DFT results

formula & symmetry & case & functional & remark & result \\
\hline
Ir3Co4Pt & P4mm & (110) surface, 5.6 Å film & r2SCAN & - & magnetic moment per atom 1.36 μ_B/atom \\
rhombohedral Pt3 Se5 Te1 & R3 & 2D form, N = 2 layers & rVV10 & doubtful & conduction band minimum below the vacuum level 4.99 eV \\
triclinic Ni5 Ta1 & P$\bar{1}$ & - & PBEsol+DMFT & - & maximum long-time d-shell magnetic moment in the paramagnetic phase 0.111 μ_B; highest instantaneous on-site magnetic moment of the d electrons 1.030 μ_B; quasiparticle mass renormalization 1.478 \\
rhombohedral Al2 Au4 Ca1 Sc1 & R$\bar{3}$m & Sn replacing Al, site fraction 1/8 & SOGGA & doubtful: it includes the strain energy of another functional's geometry & substitutional energy 0.17 eV \\
cubic Co1 Sb1 Zn1 & F$\bar{4}$3m & - & LAK & - & near-Fermi-level density of states (DOS, window half-width ≈ 0.4 eV) 0.723 states/eV per atom \\
cubic Ca1 Ge1 Pt1 & P2$_1$3 & Sr replacing Ca, site fraction 1/8 & PBEsol & - & a 6.455 angstrom; average of the 20 shortest interatomic distances from the doping site 3.632 angstrom; ΔV$_{atom}$/V$_{atom}$ 1.073 % \\
KTaO3 & Pm-3m & Pb substituting for K, 1 in 8 & HSE06 & doubtful: it includes the strain energy of another functional's geometry & substitutional energy 2.89 eV \\
tetragonal Au1 Cu1 In4 & P4/mmm & neutral Au on the Cu site, relative to the pure elements, supercell of 24 atoms & HSE06 & doubtful: it includes the strain energy of another functional's geometry & energy of formation -0.58 eV \\
tetragonal Al1 La2 Pd3 Si4 & P$\bar{4}$m2 & - & PBEsol & - & near-Fermi-level density of states (DOS, window half-width ≈ 0.4 eV) 0.336 states/eV per atom \\
Ni4InSn6 & I-42m & (100) surface, 10.1 Å film & HSE06 & - & workfunction 4.44 eV \\
monoclinic Ge11 Si2 Sn1 & Cm & neutral Si monovacancy (site 1 of 2), 42-atom simulation cell & r2SCAN & - & net spin magnetic moment per cell 0.000 μ_B; largest on-site spin moment 0.000 μ_B \\
cubic Al1 Cu1 Pt1 Ti1 & F$\bar{4}$3m & neutral Al on the Pt site, relative to the pure elements, supercell of 32 atoms & rev-vdW-DF2 & doubtful: it includes the strain energy of another functional's geometry & energy of formation 2.37 eV \\
monoclinic Ca1 Mg1 O16 P4 Sn2 & C2/m & - & r²SCAN+rVV10 & - & calculated energy gap 3.93 eV \\
tetragonal Au1 Cu1 Ge2 Sr1(100) & I$\bar{4}$m2 & 6.5-Å-thick slab & LDA & doubtful: it includes the strain energy of another functional's geometry & surface energy per unit area 1.25 J m-2 \\
monoclinic Ge4 La3 Pd4 & C2/m & Bi replacing Ge (5-fold site), site fraction 1/12 & r2SCAN & - & near-Fermi-level density of states (DOS, window half-width ≈ 0.4 eV) 0.604 states/eV per atom \\
rhombohedral In1 N8 Sc4 Y3 & R3m & neutral Sc monovacancy (site 3 of 4), 48-atom simulation cell & PBEsol & doubtful: the moment doesn't fit the electron count, so bands are partly filled on this k-mesh & net spin magnetic moment per cell 1.625 μ_B; largest on-site spin moment 0.244 μ_B \\